Within DFT-HSE06, a (11-2) slab of HfTeO5 in #15 (outermost layer 2 O, subsurface O, from the bulk band edges) is found to have an ionization energy of 8.4 eV.